Within r2SCAN, Ca4Nb2O9 [P2_1/c, monoclinic] is found to have a number of electrons in occupied 4d states per Nb atom of 2.6, a barycentre of the filled part of the Nb 4d band referenced to the valence band edge E_v of -3.24 eV, a number of electrons in occupied 2p states per O atom of 5.1 and a barycentre of the filled part of the O 2p band referenced to the valence band edge E_v of -1.69 eV. NiPd6Sb [C2/m, monoclinic] was studied in r2SCAN, where its number of electrons in occupied 5p states per Sb atom equals 3.1 and its occupied Sb 5p band center relative to the Fermi level equals -4.74 eV. Within r²SCAN+U+rVV10, F6Sn2V [C2/m, monoclinic] is found to have a number of electrons in occupied 5s states per Sn atom of 1.7, a barycentre of the filled part of the Sn 5s band referenced to the valence band edge E_v of -5.63 eV, a number of electrons in occupied 5p states per Sn atom of 0.9, a barycentre of the filled part of the Sn 5p band referenced to the valence band edge E_v of -6.13 eV, a number of electrons in occupied 3d states per V atom of 3.4 and a barycentre of the filled part of the V 3d band referenced to the valence band edge E_v of -0.84 eV. BaLaNpO6 [P-31c, trigonal] was studied in r2SCAN, where its number of electrons in occupied 5p states per Ba atom equals 5.9, its barycentre of the filled part of the Ba 5p band referenced to the valence band edge E_v equals -10.48 eV, its number of electrons in occupied 5d states per La atom equals 1.1, its barycentre of the filled part of the La 5d band referenced to the valence band edge E_v equals -2.20 eV, its number of electrons in occupied 4f states per La atom equals 0.2 and its barycentre of the filled part of the La 4f band referenced to the valence band edge E_v equals -1.21 eV.